We ran PBE0 on ordered Mg0.25Hg0.25Zn0.5Te (P3m1) (-1% biaxial strain parallel to (0001)) and found that its calculated E_gap is 1.96 eV.

When Ba2NbO6Tl (I4/m) is calculated with r²SCAN (remark: doubtful), the hole eff. mass (directional harmonic avg.) is 0.753 m0.